Computed values

At the DFT (PBEsol) level, the (001) facet of Ba2 N2 Ni1 (space group I4/mmm, tetragonal) (12.6 Å thick film) shows a surface energy of 0.6 J/m2. At the HSE12s level, a two-dimensional (2D) nanosheet of Hf1 Mo1 Se8 Sn2 (space group C2/m, monoclinic) (1 monolayer) (remark: not the ground state) shows a net magnetic moment of 0.1 μB/atom. At the r2SCAN+SOC level, the (101) facet of Cu1 Rh5 (space group P4/mmm, tetragonal) (5.2 Å thick film) shows a density of states within about 0.2 eV of the Fermi level of 1.692 states/eV per atom. According to r2SCAN meta-GGA, the (10-10) facet of Ga5 Pt1 Sc3 (space group P-62m, hexagonal) (11.4 Å thick film) has a work function of 3.8 eV. According to DFT-LDA, neutral Va(Ge) (next to 4 Cu and 4 Ta) in Cu1 Ge2 Ta1 (space group P4/nmm, tetragonal) (32-atom supercell, elemental reference states) (remark: doubtful: it includes the strain energy of another functional's geometry) has a formation energy of 2.2 eV. According to r2SCAN meta-GGA, Sb(Se) (site 2 of 10) in a sheet of ordered Hf0.6Zr0.2Ti0.2Se2 (1/20 substitution) (remark: doubtful) has a work function of 5.6 eV. At the HSE06 hybrid DFT level, the (11-20) facet of K1 P1 Zn1 (space group P63/mmc, hexagonal) (6.1 Å thick film) shows a calculated band gap of 1.8 eV. At the PBEsol+SOC level, the (110) facet of Hf1 Mn2 Nb1 (space group Fm-3m, cubic) (4.3 Å thick film) shows a density of states within about 0.2 eV of the Fermi level of 1.292 states/eV per atom, a largest spin moment on one atom of 1.825 μB and a largest orbital moment on one atom, in size of 0.022 μB.